r²SCAN+rVV10 gives Ba₄ZrSe₆ in R3̄c an electron band mass of 1.60 mₑ.

r2SCAN meta-GGA gives MnFeB₃ in Cmcm a total magnetic moment per atom of 0.00 Bohr magnetons per atom.